Formula; Symmetry; Functional; Remark; Net magnetic moment [μB/atom]
monoclinic Cd₂CoFeO₆; P2₁/c; r2SCAN+U; -; 0.7
CuCrO4; Cmcm; DFT-PBE; -; 0.0
cubic Ni₂NbGe; Fm-3m; DFT-r2SCAN; -; 0.0
monoclinic ordered Hf₁.₅Ti₀.₅Te; C2/m; r2SCAN+rVV10; -; 0.0
delafossite copper aluminum oxide; R-3m; r2SCAN+U; -; 0.0
Cs2CuBi; Cmcm; DFT-r2SCAN; -; 0.0
cubic TaIr₆Zn; Fm-3m; DFT-PBE; -; 0.0
orthorhombic K₂CoH₇; Imm2; DFT-r2SCAN; -; 0.0
BiMnTaO6; P312; DFT-r2SCAN; -; 0.0
tetragonal LiMnSb; P4₂22; r2SCAN+rVV10; -; 0.0
hexagonal BaGaSiH; P6₃mc; DFT-r2SCAN; -; 0.0
orthorhombic Cs₂NaFeAs₂; Ibam; DFT-r2SCAN; -; 0.0
cubic Nb₄Co₈Ga₃Si; Pm-3m; DFT-r2SCAN; -; 0.6
rhombohedral Ca₅Se₄I₂; R3m; r2SCAN+rVV10; -; 0.0
cubic BaBiO3; Fm-3m; r2SCAN+rVV10; -; 0.0
orthorhombic SrHf₂O₄F₂; Immm; r2SCAN+rVV10; -; 0.0
ZnPtTe2Br2; P3m1; r2SCAN+rVV10; -; 0.0
cubic sodium chromium disulfide (NaCrS₂); Fd-3m; DFT-r2SCAN; -; 0.8
tetragonal SrAu₂Cd₂; I4/mmm; DFT-r2SCAN; -; 0.0
tetragonal Ni₄CoO₅; I4/m; r2SCAN+U; -; 0.0
monoclinic TlPbCr₃Se₆; C2; DFT-r2SCAN; -; 0.8
monoclinic Lu₂Hf₅O₁₃; C2; DFT-HSE06; -; 0.0
tetragonal CsLiHgSe₂; I-4m2; r2SCAN+rVV10; -; 0.0
rhombohedral Na₂LiNi₃O₈; R-3m; r2SCAN+U; the magnetic order is undecided; 0.1